* tetragonal ZnMn7N2 in P4/mmm, (001) surface: RPBE (remark: on the MnZn side of (001), next to Mn) dissociation barrier of adsorbed H2 (RPBE) 0.19 eV, RPBE transition-state energy for H2 dissociation 0.02 eV, dissociative chemisorption energy of H2 with fragments on neighbouring sites at the RPBE level -0.05 eV